Computed values

- bixbyite In2O3, pair made of a N dopant on an O site and a W dopant on an In site, charge +2, on the In site with 6 O at 2.13 to 2.23 Å: r2SCAN QTAIM charge of a single In atom 3.9 Å away from the defect centre 1.94 e, QTAIM charge of a single In atom 4.3 Å away from the defect centre 1.93 e
- GaInO4Zn (P2/m, no. 10), P dopant on an O site, Ga and Zn ordered in rows, charge -1, on the O site with 1 Zn at 1.98 Å and 3 In at 2.15 to 2.17 Å, atom: In with 5 O at 2.09 to 2.32 Å and 1 P at 2.39 Å, 2.4 Å from the defect: r2SCAN ground-state partial charge on indium from Bader analysis 1.68 e, change in In Bader charge relative to the perfect crystal -0.26 e
- InP, indium–phosphorus divacancy, charge -2: r2SCAN In Bader charge (mean of 3 atoms, 5.1 Å from defect centre) 0.80 e